## CeCrS3 (Pnma), at 300 K
DFT-r2SCAN results
frequency ω at which the normalized cumulative κL reaches 50%: 61 cm^-1
frequency ω at which the normalized cumulative κL reaches 90%: 171 cm^-1

## Ni2O8P2Sr (P-1, triclinic), at T = 600 K
r2SCAN+U results
frequency ω at which the normalized cumulative κL reaches 50%: 60 cm^-1
frequency ω at which the normalized cumulative κL reaches 90%: 233 cm^-1

## CuS2Y (P2/m, monoclinic), at T = 300 K
DFT-r2SCAN results
frequency ω at which the normalized cumulative κL reaches 50%: 42 cm^-1
frequency ω at which the normalized cumulative κL reaches 90%: 127 cm^-1

## B9MgN (R-3m, rhombohedral), at T = 600 K
DFT-r2SCAN results
frequency ω at which the normalized cumulative κL reaches 50%: 295 cm^-1
frequency ω at which the normalized cumulative κL reaches 90%: 685 cm^-1

## As3CsO8 (C2/c, monoclinic), at T = 300 K
DFT-r2SCAN results
frequency ω at which the normalized cumulative κL reaches 50%: 70 cm^-1
frequency ω at which the normalized cumulative κL reaches 90%: 316 cm^-1

## BLaS3 (P2_1/m, monoclinic), at T = 300 K
DFT-r2SCAN results
frequency ω at which the normalized cumulative κL reaches 50%: 50 cm^-1
frequency ω at which the normalized cumulative κL reaches 90%: 206 cm^-1

## MgVF4 (Cmmm), at 300 K
r2SCAN+U results
frequency ω at which the normalized cumulative κL reaches 50%: 119 cm^-1
frequency ω at which the normalized cumulative κL reaches 90%: 258 cm^-1

## LaO6SbZr (P312, trigonal), at T = 600 K
DFT-r2SCAN results
frequency ω at which the normalized cumulative κL reaches 50%: 62 cm^-1
frequency ω at which the normalized cumulative κL reaches 90%: 248 cm^-1

## FeO6Sr2Ta (P2_1/c, monoclinic), at T = 300 K
r2SCAN+U results
frequency ω at which the normalized cumulative κL reaches 50%: 93 cm^-1
frequency ω at which the normalized cumulative κL reaches 90%: 336 cm^-1

## Cl7CsTi2 (P2_1/m, monoclinic), at T = 600 K
r2SCAN+U+rVV10 results
frequency ω at which the normalized cumulative κL reaches 50%: 32 cm^-1
frequency ω at which the normalized cumulative κL reaches 90%: 295 cm^-1

## MgBeO2 (Pna21), at 600 K
DFT-r2SCAN results
frequency ω at which the normalized cumulative κL reaches 50%: 123 cm^-1
frequency ω at which the normalized cumulative κL reaches 90%: 421 cm^-1

## orthorhombic O3PrSc, at T = 300 K
DFT-r2SCAN results
frequency ω at which the normalized cumulative κL reaches 50%: 57 cm^-1
frequency ω at which the normalized cumulative κL reaches 90%: 230 cm^-1

## BeCu2GeTe4 (I-4, tetragonal), at T = 300 K
r2SCAN+rVV10 results
frequency ω at which the normalized cumulative κL reaches 50%: 36 cm^-1
frequency ω at which the normalized cumulative κL reaches 90%: 76 cm^-1

## BiSc3S6 (P21/m), at 600 K
DFT-r2SCAN results
frequency ω at which the normalized cumulative κL reaches 50%: 87 cm^-1
frequency ω at which the normalized cumulative κL reaches 90%: 238 cm^-1

## N2WZn (P6_3/mmc, hexagonal), at T = 600 K
DFT-r2SCAN results
frequency ω at which the normalized cumulative κL reaches 50%: 150 cm^-1
frequency ω at which the normalized cumulative κL reaches 90%: 243 cm^-1

## 1T-TiTe2 (P-3m1), at 600 K
r2SCAN+rVV10 results
frequency ω at which the normalized cumulative κL reaches 50%: 52 cm^-1
frequency ω at which the normalized cumulative κL reaches 90%: 99 cm^-1